Calculated properties

With SevenNet-l3i5 (machine-learned potential), we obtain for an orthorhombic La-Co-Ga compound LaCo₂Ga₅(010) slab [Immm] (13.7 Å thick film) a specific surface energy of 1.0 J/m^2.
Calculations on a monoclinic calcium oxide CaO₂(010) slab [C2/c] (5.3 Å thick film) with WC yield an electron affinity of 0.9 eV.
With TM, we obtain for a tetragonal strontium platinum gallium germanide SrPt₂GaGe(100) slab [P4/nmm] (4.3 Å thick film) (remark: doubtful) a D(E) averaged from about 0.2 eV below to about 0.2 eV above E_F of 0.450 states/eV per atom.
Calculations on monoclinic TeSePtS₆ [Cm] with r2SCAN+D3(BJ) yield an effective mass of electrons of 0.56 m_0.
Calculations on Ir substituting for Ti in α-Ti [P63/mmc] (1 in 36) with r2SCAN+SOC (remark: doubtful: it includes the strain energy of another functional's geometry) yield an energy of substitution of -1.2 eV.
With HSE, we obtain for S substituting for As (site 1 of 2) in B4PAs2Sb [Cm] (1 in 12) an energy of substitution of 1.9 eV.
Calculations on cubic Ti-Bi compound TiBi [P2₁3] with WC yield a D(E) averaged from about 0.4 eV below to about 0.4 eV above E_F of 0.745 states/eV per atom.
Calculations on tetragonal strontium lanthanum titanium oxide SrLaTi₂O₆ [I4̄2m] with AM05 yield a D(E) averaged from about 0.4 eV below to about 0.4 eV above E_F of 0.283 states/eV per atom.
Calculations on N_O (site 1 of 3) in monoclinic K₂S₂O₅ [P2₁/m] (1 out of 20) with SCAN+rVV10 yield a theoretical widest band gap in the vicinity of the Fermi level of 2.336 eV and a theoretical energy gap between occupied and unoccupied states of 1.160 eV.
With HSE, we obtain for Vac_Hf⁰ (next to 2 C and 3 N) in monoclinic Hf₈C₄N₃ [C2/m] (supercell size: 30 atoms, reference: pure elements) (remark: doubtful: it includes the strain energy of another functional's geometry) a formation energy E_f of 4.6 eV.
With EAM (force field), we obtain for tetragonal Pt-Ag compound PtAg₃ [I4/mmm] a single-crystal elastic constant C44 of 66.01 GPa, a polycrystalline Poisson's ratio ν (Hill average) of 0.360, an aggregate compressional wave velocity V_P of 3.899 km s⁻¹, a polycrystalline transverse sound velocity of 1.823 km s⁻¹ and a θ_D from the mean sound velocity of 243.3 K.
Calculations on orthorhombic scandium zinc cadmium silicide Sc₆Zn₂Cd₃Si [Amm2] with MACE-MPA-0 (machine-learned potential) yield an enthalpy of formation of -0.4 eV atom⁻¹.
Calculations on the (100) surface of Nb2Pd [I4/mcm] (12.6 Å film) with r²SCAN yield an average distance from each atom to its closest neighbor of 2.588 angstrom, a z_max − z_min of the slab's atomic positions of 10.40 angstrom and a smallest interatomic separation of 2.472 angstrom.
Calculations on a neutral Si vacancy (next to 3 Zn) in La2CuZnSi2 [P-6m2] (24-atom cell) with GGA-PBEsol yield a D(E) averaged from about 0.4 eV below to about 0.4 eV above E_F of 0.760 states/eV per atom.
Calculations on a cubic IrPTe(001) slab [P2₁3] (6.0 Å thick film) with r²SCAN yield a specific surface energy of 1.1 J/m^2.
With r2SCAN+rVV10, we obtain for a monoclinic FeTeO₃F(001) slab [P2₁/c] (6.2 Å thick film) (remark: not the ground state) a maximum spin magnetic moment on a single atom of 3.848 μ_B.
Calculations on the (10-10) surface of SrAu6Si [R-3m] (9.7 Å film) with HSE (remark: doubtful) yield a D(E) averaged from about 0.2 eV below to about 0.2 eV above E_F of 0.280 states/eV per atom.
Calculations on a neutral Ge interstitial in Ba3Ge2Si2 [Immm] (35-atom cell) with HISS yield a D(E) averaged from about 0.4 eV below to about 0.4 eV above E_F of 0.339 states/eV per atom.
Calculations on monoclinic Fe-Ru-Ni-Cu compound Fe₂RuNi₂Cu [C2] with v2-sregTM yield a D(E) averaged from about 0.4 eV below to about 0.4 eV above E_F of 1.029 states/eV per atom, a spin polarisation near the Fermi level of -4.39 % and a maximum spin magnetic moment on a single atom of 2.526 μ_B.
Calculations on a tetragonal CaRh₂GeP(100) slab [I4mm] (6.0 Å thick film) with HSE yield a theoretical energy gap of 0.0 eV.
Calculations on a rhombohedral Ba-Ni-Cu compound BaNiCu₂(112̄0) slab [R3̄m] (4.2 Å thick film) with HSE yield a theoretical energy gap of 0.0 eV.
With r²SCAN, we obtain for a trigonal cobalt nickel silicide Co₂NiSi₃(112̄0) slab [P3̄m1] (7.8 Å thick film) a specific surface energy of 0.9 J/m^2.
Calculations on trigonal Cu-Al compound Cu₃Al [P3m1] with GGA-PBEsol yield a V/N of 12 A^3/atom.
Calculations on a hexagonal Ca-Mg-Rh compound Ca₂MgRh₃(101̄0) slab [P6₃/mmc] (4.7 Å thick film) with MACE-MPA-0 (machine-learned potential) yield a specific surface energy of 1.0 J/m^2.